Computed values

Compound	Case	Functional	⁶⁹Ga quadrupole coupling constant [MHz]	net unpaired spin inside the atomic Voronoi polyhedron [electrons]
magnesium monoxide (MgO)	Ga replacing Mg neighboring Ti replacing Mg (GaMg–TiMg), charge -1, spin 1, about C2v symmetry, nucleus: Ga with 6 O at 2.18 to 2.43 Å, part of the defect, 2.74 Å from the atom with the most spin	PBEsol on HSE06 geometries	-11.3	0.002